Computed values

NbReS3Se (P3m1); MACE-MPA-0 (machine-learned potential) (remark: doubtful: it includes the strain energy of another functional's geometry); formation energy: -0.58 eV per atom
CdZnGeO4 (Pmma); MACE-MPA-0+D3(BJ) (machine-learned potential); formation energy: -1.55 eV per atom
YGdO3 (P3m1); DFT-PBEsol; formation energy: -3.60 eV per atom
NaLiP2Se4 (Cm); DFT-PBEsol; formation energy: -0.46 eV per atom
Pt7NiGe3Si5 (Pm); DFT-PBE (remark: doubtful: it includes the strain energy of another functional's geometry); formation energy: -0.53 eV per atom
TiZrSe4 (Imma); PBE+rVV10L; formation energy: -1.20 eV per atom
Cs2Tl2Br3Cl3 (Fmm2); MACE-MPA-0 (machine-learned potential); formation energy: -1.36 eV per atom
Hf2Zr3N5 (I4/mmm); PET-OMat-S (machine-learned potential); formation energy: -1.81 eV per atom
Ru2PS2Br (P21); PET-MAD-S 1.6 (machine-learned potential); formation energy: -0.51 eV per atom
NaLiS2 (P63/mmc); revTPSS; formation energy: -0.95 eV per atom
FeSi-type OsSi (P213); DFT (LDA); formation energy: -0.40 eV per atom [experimental value: formation enthalpy = -65.2 kJ/mol (298 K)]
Ta3C2 (P63/mmc); vdW-DF-cx (remark: doubtful: it includes the strain energy of another functional's geometry); formation energy: -0.39 eV per atom
LaBiFe2O6 (R3); DFT-PBEsol (remark: doubtful); formation energy: -1.86 eV per atom
Pb4S3Se (I4/mmm); DFT-PBEsol; formation energy: -0.55 eV per atom
Ru2CoPtSi8 (R-3m); DFT-PBE; formation energy: -0.36 eV per atom
Lu5Ni2In4 (Pbam); DFT-PBE; formation energy: -0.52 eV per atom